Computed values

W at the Σ9 symmetric tilt grain boundary with [1-10] tilt axis and (221) habit plane in fcc Rh (lowest-energy site, one solute atom per 0.87 nm²) was studied in r²SCAN, where its shortest W-Rh distance from the solute equals 2.62 Å, its Bader charge of the W solute equals 1.20 e and its Voronoi volume of the W solute equals 13.5 Å³.
Within HSE, substitutional As adjacent to substitutional Zn in c-elemental silicon (charge 0, spin 1/2, about Cs symmetry, nucleus: Si with 1 Zn at 2.34 Å and 3 Si at 2.34 Å, 3.96 Å from the atom with the most spin) is found to have a net spin on the atom (in its Voronoi cell) of 0.005 electrons, a net s spin on the atom (in its PAW sphere) of -0.001 electrons, a net p spin on the atom (in its PAW sphere) of 0.001 electrons and a net d spin on the atom (in its PAW sphere) of 0.002 electrons.
An H atom (neighbours Zn at 1.75 Å (which has 4 O), In at 1.89 Å (5 O); nearest O at 2.52 and 2.62 Å) at an O vacancy holding two H (charge 0; as two H on metals; the missing O was bonded to 2 In and 1 Ga; nearest metals Ga at 1.8 Å, In at 2.1 Å, Zn at 3.0 Å, In at 3.2 Å and Zn at 3.4 Å) in amorphous In-Ga-Zn-O (In:Ga:Zn = 5:1:6) was studied in HSE06 on r2SCAN geometries (remark: such values missed their lab check, which had only other elements; a learned potential made the glass; includes a lasting rearrangement of the glass), where its quadrupole coupling C_Q of ²H equals 0.042 MHz and its field-gradient asymmetry η equals 0.76.
Within HSE, a Si dangling bond (backed by three O) near the interface of SiO2 on Si0.5Ge0.5(001) strained to Si (3.6 Å into the amorphous SiO2 from interface 2, total charge 0, reaction: Si• + H2O → Si-OH + H) (remark: one path at one site in one model; an end point may not be fully relaxed; the path dips below its start; the path dips below its end; not checked against measurements) is found to have a reaction energy (final less initial state) of -0.27 eV.
A suspended (111)-oriented film, 0.84 nm in thickness, of AlPt in P213, No. 198 (asymmetric slab of 12 atomic layers, Pt-terminated top surface cut 0.87 Å above the next Al layer) was studied in r²SCAN, where its density of states at the Fermi level equals 0.386 states/(eV atom).
Within r2SCAN on r2SCAN+rVV10 geometries, a surface O atom (bonded to Si, and to Mg of the adsorbate; 0.3 Å below the adsorbate-free surface's top heavy atom) beside the adsorbed product of the step O-Mg(C5H5)* + H2O → O-Mg(OH)* + CpH (earlier: MgCp2 binds at O-H and loses Cp as CpH) on α-cristobalite SiO2(101) with 4.9 single silanols per nm² (coverage 0.61 per nm²) (remark: the product may have lower forms) is found to have a Bader charge of O (ground state) of -1.60 e and a Bader charge of O (with the core hole, counting its charge) of -0.85 e.
The reaction Ge2H5* → GeH* + GeH4(g) (elimination from an adsorbed fragment; the group's GeH3 leaves with one of its own H atoms) at two bonded surface atoms (Ge-Ge2H5 and Ge-H) on otherwise H-covered Si(110) (1.25 nm² cell) was studied in ωB97M-V//r2SCAN+rVV10 (remark: not checked against measurements; the products lie above the transition state; the saddle covers only part of the step), where its activation barrier equals 1.56 eV and its overall barrier (largest rise from any state to a later one, desorption included) equals 1.64 eV.
InAs (F-43m) with Zn replacing 3.12% of the In atoms (5.6×10²⁰ cm⁻³) (periodically arranged neutral impurities, cell dimensions from r2SCAN+rVV10 for the undoped crystal, no spin-orbit interaction) was studied in TASK on r2SCAN geometries (remark: not checked against measurements), where its number of free holes per dopant equals 1.
Within rev-vdW-DF2//r2SCAN+rVV10, the reaction MoCp2H2 → MoH2(C5H5)* + C5H5* (MoCp2H2 = bis(cyclopentadienyl)dihydridomolybdenum) at a full inhibitor layer of bis(dimethylamino)dimethylsilane (bound by SiMe2(NMe2)2 → SiC4H12N* + C2H6N*; 1.1 per nm²), less one molecule per cell, on bare TiN(100) surface (in-plane cell area 1.78 nm²) (remark: not checked against measurements; a spectator ligand has slipped on or left its metal; an unconfirmed saddle; its electronic state is in doubt) is found to have a transition-state energy (relative to the separated reactants) of -0.10 eV, an activation barrier (from the adsorbed state) of 1.59 eV and a shift of the transition-state energy by the inhibitor (inhibited less uninhibited surface, each at its best site) of 1.57 eV.
Within optB88-vdW//rev-vdW-DF2, an adlayer of atomic H on Al/Cu-terminated θ-CuAl2(101) (1.41 nm² cell) (remark: not checked against measurements; the surface itself rearranges) is found to have a mean formation energy per adsorbate (14.9 per nm², against H2(g)) of -0.12 eV, a mean formation energy per adsorbate (17.1 per nm², against H2(g)) of -0.07 eV and a mean formation energy per adsorbate (23.4 per nm², against H2(g)) of 0.00 eV.
Within HISS, one F atom replacing one O atom in amorphous In-Ga oxide (In:Ga atomic ratio 1:2) (in place of an O atom that had two Ga neighbors at 1.94 and 1.97 Å and one In neighbor at 2.19 Å) (remark: a learned potential made the glass; not checked against measurements; one site in one model; includes a lasting rearrangement of the glass) is found to have a transition level below conduction band (+1/-1) of -0.65 eV.
Within HSE06 on r2SCAN geometries, magnesium on a cadmium site at an I2-type (0001) stacking fault in cadmium(II) sulfide in P63mc, No. 186 (q = 0) (remark: not checked against measurements) is found to have a segregation energy (on the site nearest the fault plane, negative if bound) of 0.009 eV and a segregation energy (on the lowest site near the fault, negative if bound) of 0.002 eV.
Substitutional Sr on the Ti site in rutile (titania) was studied in r2SCAN with HSE06 band edges (remark: a further charge may be stable), where its highest stable charge equals 0.00 e and its lowest stable charge equals -2 e.
Within ωB97M-V//ωB97X-D3(BJ), the gas-phase dissociative ionization e⁻ + SiPh(OMe) → SiPh + OCH3⁺ (rearranged) + 2 e⁻ (remark: not checked against measurements) is found to have a thermochemical threshold energy at 0 K of 11.88 eV.
An O vacancy holding one H (charge 0; as H on metal; the missing O was bonded to 3 Ga; nearest metals Ga at 1.4 Å, Ga at 1.8 Å, Ga at 2.6 Å, Ga at 3.4 Å and Ga at 3.5 Å) in amorphous-phase Ga2O3 was studied in HSE (remark: not checked against measurements; a learned potential made the glass), where its energy relative to the mean of the two neighbouring charge states (positive if this form is never stable) equals 1.15 eV.
the gas-phase dissociative ionization e⁻ + GeFI → GeI⁺ + F + 2 e⁻ was studied in PBE0-D3(BJ)//ωB97X-D3(BJ) (remark: not checked against measurements), where its thermochemical threshold energy at 0 K equals 12.39 eV.
the reaction C2* → 2 C* on Si-terminated HfSi(210) (axes b < c < a) was studied in harmonic transition-state theory on r2SCAN+rVV10//rev-vdW-DF2 (remark: the same calculation in rev-vdW-DF2 missed its lab check on barriers; the saddle has no imaginary mode on a rigid slab; the surface itself rearranges), where its log10 of the forward rate constant in s⁻¹ (200 °C) equals -6.5, its log10 of the forward rate constant in s⁻¹ (300 °C) equals -3.0 and its log10 of the forward rate constant in s⁻¹ (400 °C) equals -0.6.
Within r2SCAN+rVV10, monoclinic (P21/c) HfO2 with Dy on 12.5% of the cation sites and compensating vacancies on 3.12% of the O sites (stress-free, one quasi-random Hf28Dy4O62 cell) (remark: not checked against measurements) is found to have an energy relative to the polar Pca21 phase of -18.5 meV per formula unit.
one K atom on free-standing pristine monolayer 1H-WSe2 was studied in RPBE on r2SCAN+rVV10 geometries (remark: not checked against measurements), where its barrier to pass through the sheet from where it lands equals 8.77 eV.
the decomposition of surface-bound Mo(C2H5)Cl4 to surface-bound Mo(C2H4)Cl4 and hydrogen adatom on Mo(110) was studied in harmonic transition-state theory on r2SCAN+rVV10//rev-vdW-DF2 (remark: the same calculation in rev-vdW-DF2 missed its lab check on barriers; only an estimate, as no saddle converged; a reactant or product has no intact minimum), where its log10 of the backward rate constant in s⁻¹ (300 °C, per site at unit coverages) equals 2.8.
the isolated neutral Ti–In diatomic system (lowest state found, V(r)/(Z_1Z_2e²/4πε_0r)) was studied in scalar-relativistic r2SCAN (remark: not checked against measurements; r2SCAN's free Ti atom has a configuration that isn't the lowest in CCSD(T)), where its screening function (1 Å apart) equals 0.00960, its screening function (1.1 Å apart) equals 0.00709, its screening function (1.2 Å apart) equals 0.00521, its screening function (1.3 Å apart) equals 0.00380, its screening function (1.4 Å apart) equals 0.00276 and its screening function (1.5 Å apart) equals 0.00200.
One H2O molecule in amorphous SiO_x (x = 1.75) in a supercell of composition Si40O70 (at the TS, bottleneck of one cell, ring = 7 Si + 6 O, d(bottleneck center–nearest atom) = 1.98 Å in the unperturbed host, guest–host d_min = 1.80 Å for H···O) was studied in r2SCAN+rVV10 (remark: the glass is a bond-switching model), where its harmonic wavenumber of the guest with the glass held still (7th highest mode) equals 310 cm-1 and its harmonic wavenumber of the guest with the glass held still (8th highest mode) equals 250 cm-1.
Substitutional Pd on the Al site in sapphire (aluminium oxide) (charge -3, atom: Al with 6 O at 1.85 to 1.97 Å, 3.3 Å from the defect) was studied in r2SCAN ΔSCF (remark: such values missed their lab check, which had only other elements), where its core-level Al 2p binding-energy shift (relative to the perfect crystal) equals -1.62 eV, its initial-state part of the Al 2p shift (relative to the perfect crystal) equals -1.63 eV and its final-state (screening) part of the Al 2p shift (relative to the perfect crystal) equals 0.01 eV.
Within LAK on r2SCAN geometries, an O atom (bonded to 1 In, 1 Ga and 1 Zn; to 2 In, 1 Ga and 1 Zn without the defect; 3.46 Å from the defect) at an O vacancy (charge +2; the missing O was bonded to 3 In and 1 Zn; nearest metals In at 2.4 Å, Zn at 2.5 Å, In at 2.6 Å, In at 2.6 Å and In at 3.4 Å) in amorphous In-Ga-Zn-O (In:Ga:Zn = 2:1:1) (remark: such values missed their lab check; a learned potential made the glass) is found to have a quadrupole coupling C_Q of ¹⁷O of 4.65 MHz.